First-principles data

## strontium selenate in I41/a
diffusion Monte Carlo on cohesion (with LDA's fixed nodes) results
atomisation energy per atom calculated with diffusion QMC: 4.42 eV/atom

## rubidium closo-dodecaborate in Fm-3
diffusion Monte Carlo on cohesion (with LDA's fixed nodes) results
atomisation energy per atom calculated with diffusion QMC: 4.36 eV/atom

## c-trizirconium tetranitride in I-43d
diffusion Monte Carlo on cohesion (with LDA's fixed nodes) results
atomisation energy per atom calculated with diffusion QMC: 7.05 eV/atom

## ScSbTe3 in R3m
diffusion Monte Carlo on cohesion (with LDA's fixed nodes) results
atomisation energy per atom calculated with diffusion QMC: 3.531 eV/atom